First-principles data

Calculations on octafluorocyclobutane adsorbed on bare GaN(10-10) (coverage 1.01 per nm², intact) with r2SCAN+rVV10 yield a shortest nonbonded F···Ga distance between adsorbate F and surface Ga of 2.94 Å and a largest change in C-F bond length on adsorption of 0.015 Å.